Calculated properties

## amorphous HfO$_2$ with 6.7 OH/nm², reaction C4H12NOSi* + H2O → C4H13NOSi + OH* at a full inhibitor layer of bis(dimethylamino)dimethylsilane (bound by SiMe2(NMe2)2 + H* → SiC4H12N* + C2H7N; 1.7 per nm²), surface cell area 1.19 nm²
r²SCAN+rVV10 results
remark: one patch of a glass that a learned potential made
H-O distance at the transition state (a bond that the reaction forms): 1.11 Å
O-Hf distance at the transition state (a bond that the reaction forms): 2.20 Å
O-H distance at the transition state (a bond that the reaction breaks): 1.32 Å
O-Hf distance at the transition state (a bond that the reaction breaks): 2.35 Å
lower bound on the transition state's imaginary frequency: 187 cm-1
zero-point correction to the transition-state energy (relative to the separated reactants): 0.03 eV

## amorphous SiO2 with 4.1 OH per nm², carrying the product of O-H* + RuCp2 → O-Ru(C5H5)* + CpH, reaction Ru(C5H5)* + H2 → RuH(C5H5)* + H* (with that H on an atom that held the fragment), surface cell area 1.45 nm²
r²SCAN+rVV10 results
remark: one patch of a glass that a learned potential made; the precursor's own reaction is doubtful; the slab has a lower form
H-O distance at the transition state (a bond that the reaction forms): 1.16 Å
Ru-H distance at the transition state (a bond that the reaction forms): 1.73 Å
H-H distance at the transition state (a bond that the reaction breaks): 1.12 Å
lower bound on the transition state's imaginary frequency: 480 cm-1